{"formula": "ZrNb3CrN5", "sg": "Imm2, no. 44", "xc": "PBEsol", "volume per atom [Å³ per atom]": 10}